First-principles data

crystal & system & functional & remark & result \\
\hline
noncrystalline SiO$_{2}$ with a surface Si-CH$_{3}$ concentration of 4.1 per nm² & reaction aniline → NHPh* + H* (by N-H scission, opening one of the surface's Si-O bonds), 1.45 nm² cell & r²SCAN+rVV10 & not checked against measurements; may include the release of crowding strain; one patch of a glass that a learned potential made; the slab may have a lower form & adsorbed-product state energy with respect to the isolated reactants -0.45 eV \\
amorphous SnO2 & reaction Sn-O + HF → Sn-F + H-O of one molecule with one Sn-O bond, at one 2.25 Å bond picked as typical, with the attacked Sn bonded to 6 O, and the leaving O to 3 Sn at angles of 106° and 118° to the bond & rev-vdW-DF2 on r²SCAN+rVV10 geometries & the same calculation in r2SCAN+rVV10 missed its lab check on reaction energies; a learned potential made the glass; other bonds change too; the search is unsure in glasses with a metal; the molecule splits at another bond first & product-state energy with the free molecule plus empty glass as the zero of energy (negative = more stable) 0.93 eV \\
hydrogenated amorphous silicon nitride (a-SiN:H, 20 at.% H, Si$_{44}$N$_{62}$H$_{26}$ supercell) & reaction Si-N + H2 → Si-H + H-N of one molecule with one Si-N bond, at one 1.8 Å bond picked as typical, with the attacked Si bonded to 4 N, and the leaving N to 3 Si at angles of 113° and 140° to the bond & PBE0-D3(BJ) on r²SCAN+rVV10 geometries & the same calculation in r2SCAN+rVV10 missed its lab check on reaction energies; the glass is a bond-switching model & product-state energy with the free molecule plus empty glass as the zero of energy (negative = more stable) 0.96 eV \\
reaction HF* → F* + H* on Si-terminated tetragonal MoSi2(112) precovered with 14.5 F per nm² & 1.24 nm² cell & rev-vdW-DF2 & not checked against measurements; the surface itself rearranges; an adsorbed state may be short-lived; the layer has a lower arrangement that the search missed; may include a further rebuilding of the surface & ΔE$_{r}$ (each adsorbed species calculated separately) -1.00 eV \\
the reaction Ti(C6H6)2* → Ti(C6H6)* + C6H6* on Al-terminated Al3Ti(110) & - & RPBE//rev-vdW-DF2 & this method puts whole depositions too far uphill & ΔE$_{r}$ (each adsorbed species calculated separately) -1.24 eV \\
reaction Mo(PhEt)* → Mo(cyclo[C(CHCH3)CHCHCHCHCH])* + H* on Mo(111) & PhEt: ethylbenzene & rev-vdW-DF2 & this method puts whole depositions too far uphill & ΔE$_{r}$ (each adsorbed species calculated separately) -0.24 eV \\
Cu$_{2}$O(100) with 5.6 bridging OH/nm² (model of native copper oxide) & reaction O-H* + AlMe2(OiPr) → O-AlMe(OiPr)* + CH4 (AlMe2(OiPr) = isopropoxodimethylaluminium), 1.43 nm² cell & rev-vdW-DF2//r²SCAN+rVV10 & not checked against measurements & adsorbed-product state energy with respect to the isolated reactants -2.21 eV; ΔE$_{r}$ for non-interacting reactants going to non-interacting products -2.01 eV; overall energy change from isolated reactants to isolated products (with annealing of the surface) -2.29 eV; E$_{des}$ of the gaseous product 0.20 eV \\
Al(C$_{2}$H$_{5}$)$_{3}$Cl(a) → Al(C$_{2}$H$_{5}$)$_{3}$(a) + Cl(a) on RhAl(110)-Al/Rh & - & RPBE//rev-vdW-DF2 & this method puts whole depositions too far uphill & ΔE$_{r}$ (each adsorbed species calculated separately) -0.23 eV \\
a-Si$_{3}$N$_{4}$ (NH$_{2}$ areal density = 4.3 nm⁻², NH areal density = 4.3 nm⁻²) & etch step (*N)3SiF + H2O(g) → (*N)2SiF(OH) + *NH (H2O breaking the Si-N back bond), at the Si that starts bonded to F at 1.61, N at 1.74, N at 1.74 and N at 1.75 Å, whose 1.74 Å bond breaks, 1.16 nm² cell & RPBE//r²SCAN+rVV10 & not checked against measurements; its edge-sharing tetrahedra may be unusually reactive; one patch of a glass that a learned potential made; one site of one small amorphous model; the surface is metastable, as it has a lower form & E(product) − E(separated reactants) -0.05 eV \\
surface reaction Al(C$_{2}$H$_{5}$)$_{3}$Cl* + RuCl(CO)$_{3}$* ⟶ Al(C$_{2}$H$_{5}$)$_{2}$Cl* + Ru(C$_{2}$H$_{5}$)Cl(CO)$_{3}$* on the Al-terminated RuAl(100) slab & - & optB88-vdW//rev-vdW-DF2 & this method puts whole depositions too far uphill; a pose with a barely broken bond is lower & ΔE$_{r}$ (each adsorbed species calculated separately) 0.23 eV \\
the reaction CH3NHCHCH2* → CH3NHCCH2* + H* on Co/Si-terminated CoSi(100) & - & r²SCAN+rVV10//rev-vdW-DF2 & not checked against measurements; the slab's lower magnetic state isn't used & ΔE$_{r}$ (each adsorbed species calculated separately) 0.51 eV \\
surface reaction CH$_{2}$CHO_ads → CHCHO_ads + H_ads on single-crystal Cu(111) & - & r²SCAN+rVV10//rev-vdW-DF2 & not checked against measurements & ΔE$_{r}$ (each adsorbed species calculated separately) 0.32 eV \\